DFT results

IrRh₃ (space group Pmmm), neutral vacant Ir site (Va_Ir), 32-atom host supercell by HSE06 → density of states within about 0.4 eV of the Fermi level 0.886 states/eV per atom